Simulation summary

r2SCAN gives a Ga atom (bonded to 5 O; 2.55 Å from the defect) at interstitial H (charge -1; as a hydroxyl; nearest metals Ga at 2.4 Å, Ga at 2.6 Å, Ga at 2.6 Å, Ga at 2.8 Å and Zn at 2.8 Å) in gallium zinc oxide (amorphous, 5 Ga per 1 Zn) (remark: such values missed their lab check; a learned potential made the glass; it may ionize in a larger cell; metals trap two of the electrons, and in HSE06 such forms are almost never as stable as charge +1; includes a lasting rearrangement of the glass) a ⁷¹Ga quadrupolar coupling constant C_Q of 12.1 MHz and a ηQ of 0.75.
LAK on r²SCAN geometries predicts that a Ga atom (bonded to 4 O at 1.79 to 1.90 Å) in non-crystalline InGaZnO4 (no defects, quench #4) (remark: such values missed their lab check; a learned potential made the glass) has a ⁷¹Ga quadrupolar coupling constant C_Q of -24.3 MHz.
r²SCAN with semicore states predicts that a Ga atom (bonded to 5 O at 1.86 to 2.13 Å) (the higher in coupling of 2 such) in amorphous mixed oxide of indium, gallium and zinc in the atomic proportions 4:1:1 (no defects, quench #4) (remark: such values missed their lab check; a learned potential made the glass; the sign means little, as η is near 1) has a ⁷¹Ga quadrupolar coupling constant C_Q of 9.5 MHz.
LAK on r²SCAN geometries gives a Ga atom (bonded to 4 O at 1.81 to 1.89 Å) (the lower in coupling of 2 such) in amorphous In-Ga oxide (In:Ga = 1:1) (defect-free, quenched sample 2) (remark: such values missed their lab check; a learned potential made the glass) a ⁷¹Ga quadrupolar coupling constant C_Q of -26.0 MHz.
LAK on r²SCAN geometries predicts that a Ga atom (bonded to 4 O; 3.58 Å from the defect) at interstitial H (charge +1; as a hydroxyl; nearest metals Ga at 2.5 Å, Zn at 2.5 Å, In at 3.0 Å, Ga at 3.4 Å and In at 3.4 Å) in amorphous In-Ga-Zn oxide (In:Ga:Zn = 1:4:1) (remark: such values missed their lab check; a learned potential made the glass) has a ⁷¹Ga quadrupolar coupling constant C_Q of 19.6 MHz.
r²SCAN with semicore states predicts that a Ga atom (bonded to 4 O at 1.78 to 1.87 Å) in amorphous mixed oxide of indium, gallium and zinc in the atomic proportions 1:1:4 (no defects, quench #4) (remark: such values missed their lab check; a learned potential made the glass) has a ⁷¹Ga quadrupolar coupling constant C_Q of -18.5 MHz.
r²SCAN with semicore states gives a Ga atom (bonded to 5 O at 1.88 to 1.99 Å) in amorphous mixed oxide of indium, gallium and zinc in the atomic proportions 2:2:1 (no defects, quench #5) (remark: such values missed their lab check; a learned potential made the glass; the sign means little, as η is near 1) a ⁷¹Ga quadrupolar coupling constant C_Q of -18.0 MHz.
r2SCAN predicts that a Ga atom (bonded to 4 O and 1 H; to 5 O without the defect; 1.93 Å from the defect) at an O vacancy holding one H (charge +1; as H on metal; the missing O was bonded to 3 Ga; nearest metals Ga at 1.8 Å, Ga at 2.0 Å, Ga at 2.9 Å, Ga at 3.0 Å and Ga at 3.4 Å) in non-crystalline Ga2O3 (remark: such values missed their lab check; a learned potential made the glass) has a ⁷¹Ga quadrupolar coupling constant C_Q of 20.8 MHz and a ηQ of 0.87.
HSE06 on r²SCAN geometries gives a Ga atom (bonded to 4 O at 1.77 to 1.89 Å) in amorphous mixed oxide of indium, gallium and zinc in the atomic proportions 1:3:2 (no defects, quench #5) (remark: such values missed their lab check; a learned potential made the glass) a ⁷¹Ga quadrupolar coupling constant C_Q of -21.1 MHz.
LAK on r²SCAN geometries gives a Ga atom (bonded to 4 O; 3.21 Å from the defect) at interstitial H (charge +1; as a hydroxyl; nearest metals In at 2.6 Å, In at 2.7 Å, In at 2.7 Å, Zn at 2.8 Å and Ga at 3.2 Å) in amorphous In-Ga-Zn oxide (In:Ga:Zn = 2:1:1) (remark: such values missed their lab check; a learned potential made the glass; the sign means little, as η is near 1) a ⁷¹Ga quadrupolar coupling constant C_Q of 16.1 MHz.
HSE06 on r²SCAN geometries gives a Ga atom (bonded to 4 O; 3.03 Å from the defect) at interstitial H (charge -1; as a hydroxyl; nearest metals Ga at 2.5 Å, Zn at 2.8 Å, In at 2.9 Å, Ga at 3.0 Å and Zn at 3.3 Å) in amorphous mixed oxide of indium, gallium and zinc in the atomic proportions 1:1:2 (remark: such values missed their lab check; a learned potential made the glass; metals trap two of the electrons, and in HSE06 such forms are almost never as stable as charge +1; includes a lasting rearrangement of the glass) a ⁷¹Ga quadrupolar coupling constant C_Q of -13.7 MHz.
r²SCAN with semicore states predicts that a Ga atom (bonded to 5 O at 1.82 to 2.32 Å) in amorphous Ga-Zn oxide (Ga:Zn = 1:1) (defect-free, quenched sample 1) (remark: such values missed their lab check; a learned potential made the glass) has a ⁷¹Ga quadrupolar coupling constant C_Q of -28.0 MHz.